Calculated properties

barium gallium oxide Ba3GaO (space group Pm-3m) / WC / B_0: 39 GPa
yttrium bismuth oxide Y2BiO2 (space group I4/mmm), +3.6% [100] uniaxial strain, lateral dimensions fixed / MACE-MPA-0 (machine-learned potential) / total energy per atom referenced to zero strain: 8.713 meV/atom / tension-positive uniaxial stress: 3.685 GPa